{"formula": "Zn replacing Al at the (211) twin in θ CuAl2", "case": "most stable site, solute coverage of 1 atom per 0.74 nm²", "xc": "DFT-r2SCAN", "shortest Zn-Cu distance from the solute [Å]": 2.46, "shortest Zn-Al distance from the solute [Å]": 2.54, "Bader charge of the Zn solute [e]": -0.47, "Voronoi volume of the Zn solute [Å³]": 15.2}